Computed values

formula & space group & functional & net spin moment [Bohr magnetons per atom] \\
\hline
orthorhombic AgInOCl$_2$ & Pmmn, no. 59 & r2SCAN & 0.0 \\